| crystal | space group | theory | superconducting transition temperature for μ* = 0.10 [K] | superconducting transition temperature for μ* = 0.16 [K] |
|---|---|---|---|---|
| Al5 Rh1 Ru4 | P4/mmm | r2SCAN | 0.40 | 0.00 |
| Ga1 Hf2 Sb3 | P-4m2 | PBEsol with spin–orbit coupling | 0.84 | 0.14 |
| MoSi2-type Ti2Zn | I4/mmm | r2SCAN | 4.4 | 1.9 |
| TaFeP | Pnma | r2SCAN | 0.00 | 0.00 |